First-principles data

GGA-PBEsol run on LuCu4In (F-43m), +1.2% biaxial strain in the (001) plane finished: mean density of states in a window of roughly ±0.2 eV centred on EF = 0.114 states/eV per atom, strain energy = 2.592 meV/atom, direction-averaged in-plane stress σip (positive for tension) = 2.319 GPa
HSE06 hybrid DFT run on SrC2 (C2/m) finished: calculated density = 3.195 g/cc, mean NN distance = 1.749 Å, a-axis lattice constant = 7.621 Å, lattice parameter b = 4.096 Å, c lattice constant = 7.804 Å, β angle of the conventional unit cell = 107.7 °; vs experiment: SrC2 (I4/mmm): density 3.26 g/cm³ (X-ray density)